Computed values

- β-Al$_{1.5}$In$_{0.25}$Ga$_{0.25}$O$_{3}$/β-AlGaO$_{3}$ heterojunction, coherently strained to (010)-oriented β-AlGaO$_{3}$: a dielectric-dependent hybrid + spin-orbit coupling (remark: this method failed a lab check: barrier for holes) valence-band edge of the first layer above that of the second layer -0.164 eV
- F-43m ZnSe(110) on I4/m CsAgO(110): r2SCAN+rVV10 work of interfacial separation 0.279 J m⁻², minimum distance across the interface d$_{min}$ 2.72 angstrom, interface dipole potential step ΔV 1.39 eV
- PdS$_{2}$ monolayer/W (111) interface: r2SCAN+rVV10 (remark: the sheet didn't stay whole) unrelaxed interfacial cleavage energy 6.41 J m⁻², vertical distance between the monolayer and the surface 1.35 angstrom, work function Φ of the contact 4.25 eV, sheet-induced vacuum level shift 1.16 eV
- Cu (111)/InTaO$_{4}$ (010): r2SCAN+rVV10 (remark: this method failed a lab check: a work of adhesion's change between two substrates) work of separation (WoS) 1.34 J m⁻², work of adhesion (limited to the metal's work of cohesion) 1.34 J m⁻², equilibrium contact angle 106 degrees
- bilayer with antimonene on top of HfSe$_{2}$: r2SCAN+rVV10 with HSE06 band edges (remark: this method failed a lab check: barrier for holes) valence-band edge of the bottom layer above that of the top layer -0.882 eV
- P63/mmc Ti2InN(0001) on P-43m Cu3TaTe4(110): r2SCAN+rVV10 minimum distance across the interface d$_{min}$ 2.48 angstrom, interface dipole potential step ΔV -0.193 eV
- monoclinic HfSe$_{3}$ (101)/monoclinic LaNbO$_{4}$ (010) stack: r2SCAN+rVV10 with HSE06 band edges valence-band edge of the film above that of the substrate 3.38 eV, conduction-band edge of the film above that of the substrate -1.05 eV
- monoclinic Ni$_{3}$Sn$_{4}$ (100)/rhombohedral NaRhO$_{2}$ (0001): r2SCAN+rVV10 with HSE06 band edges (remark: this method failed a lab check: a barrier's change between two metals on one substrate) n-type SBH 1.82 eV, p-type SBH 1.42 eV
- CoZn3 (I4/mmm): r2SCAN+rVV10 interfacial adhesion work with MgO(001) computed using r2SCAN+rVV10 0.58 J m⁻², specific interfacial energy σ with the (001) face of MgO calculated using r2SCAN+rVV10 2.30 J m⁻², r2SCAN+rVV10 wetting ratio with MgO(001) 0.18
- CsCl-type SmRh (110)/orthorhombic SrZrO$_{3}$ (001): r2SCAN+rVV10 with HSE06 band edges (remark: this method failed a lab check: a barrier's change between two metals on one substrate; 4f levels left out) n-type SBH 1.31 eV, p-type SBH 3.99 eV
- hexagonal VP (10-10)/fcc Cu (111) interface, coincidence cell 2: r2SCAN+rVV10 work of interfacial separation 2.65 J m⁻², minimum distance across the interface d$_{min}$ 2.19 angstrom, work function difference (film minus the substrate) -0.0860 eV
- tetragonal V$_{5}$Si$_{3}$ (110)/hexagonal Ru (0001) interface: r2SCAN+rVV10 work of interfacial separation 5.55 J m⁻², minimum distance across the interface d$_{min}$ 2.39 angstrom, work function difference (film minus the substrate) -1.06 eV